First-principles data

Sr2CaBN3(110) (space group P4/mmm, No. 123), 13.0 Å film by HSE => E_surf 0.50 J m-2
Ag2AlGaS2Te2 (space group C2, No. 5) by HSE => cell volume per atom 25.9 Å^3/atom
KLiPdCl6(11-20) (space group P312, No. 149), 6.3 Å film by HSE => calculated Eg^dir 3.279 eV
Sr2LaTaO6 (space group P21/c, No. 14) by HSE => unit-cell parameter a 5.881 angstrom, b 6.058 angstrom, lattice parameter c 10.24 angstrom
TiCrMnAl(110) (space group F-43m, No. 216), 4.2 Å film by r²SCAN (remark: doubtful) => E_surf 1.93 J m-2
Ru5Ni3 (space group P-6m2, No. 187) by GGA-PBEsol => calculated VBM–CBM gap 0.00 eV
Ti3Al7(110) (space group C2/m, No. 12), 15.0 Å film by LDA => workfunction 4.08 eV
WIrRh (space group P21/m), (010) surface, 8.7 Å film by HISS => workfunction 5.19 eV
TiZn (space group P4/mmm, No. 123), Ta on the Ti site (Ta_Ti), 1 in 16 by GGA-PBEsol => substitution energy E_sub 0.39 eV
FeCoGa(100) (space group I4mm, No. 107), 4.3 Å film by GGA-PBEsol => E_surf 2.36 J m-2
LaCu3Ga4 (space group P4/mmm, No. 123) by r²SCAN => N(E) within ~0.4 eV of EF 0.428 states/eV per atom
Ca3TaNb3N8 (space group R-3m), neutral Ta-on-Nb antisite, 30-atom cell, from the pure elements by r²SCAN => energy of formation -0.36 eV